DFT (PBEsol) predicts that a (0001) slab of Ag$_{2}$Cu (approx. thickness: 13 Å, orientation: {111} (parent cubic basis), substitution: Cd for outermost Ag) has a density of electronic states g(E) within roughly 0.2 eV on either side of the Fermi level of 0.301 states/eV per atom. DFT (PBEsol) predicts that a (110)-oriented surface of TiCoNiAl (space group P4mm, No. 99) (thickness t = 8.3 Å) has a density of electronic states g(E) within roughly 0.2 eV on either side of the Fermi level of 0.739 states/eV per atom. DFT (PBEsol) predicts that Heusler ScCu$_{2}$In (space group Fm$\bar{3}$m, No. 225) has a density of electronic states g(E) within roughly 0.2 eV on either side of the Fermi level of 0.359 states/eV per atom and a mean carrier speed at the Fermi energy of 6.011 10⁵ m/s. DFT (PBE) gives Hf$_{2}$CN (space group Pmmn, No. 59) a density of electronic states g(E) within roughly 0.2 eV on either side of the Fermi level of 0.191 states/eV per atom.